- C diffusion along the coincidence interface of Cu(111) with C-terminated 3C-SiC(-1-1-1), near-coincidence 13:9 cell, rotated through 13.9°, SiC layer under -1.4% and -1.4% in-plane strain: RPBE (remark: the same calculation in r2SCAN missed its lab check; an idealized interface) migration barrier of the interstitial C (along [-101]) 1.39 eV, migration barrier of the interstitial C (along [1-21]) 1.39 eV
- C diffusion along the coincidence interface of Mo(110) with bcc Ta(110), 9:8 surface unit cells, twist angle 19.5°, in-plane strain in Ta of 1.1% and 1.1%: RPBE (remark: the same calculation in r2SCAN missed its lab check; an idealized interface; metastable, as the host can rebuild around the defect; the defect probably lies lower away from the interface; an atom of the conductor has entered the other material) migration barrier of the interstitial C (along [-111]) 1.30 eV, migration barrier of the interstitial C (along [1-12]) 1.30 eV
- GB diffusion of C in bcc Mo (along the Σ5(210)[001] STGB): RPBE (remark: the same calculation in r2SCAN missed its lab check) migration barrier of the interstitial C (along [001]) 1.42 eV, migration barrier of the interstitial C (along [1-20]) 1.72 eV
- C diffusion along the coincidence interface of Ru(0001) with β-Si3N4(0001), near-coincidence 25:3 cell, rotated through 30°, Si3N4 layer under 2.6% and 2.6% in-plane strain: r²SCAN (remark: this method missed its lab check; an idealized interface) migration barrier of the interstitial C (along [2-1-10]) 1.51 eV, migration barrier of the interstitial C (along [01-10]) 1.51 eV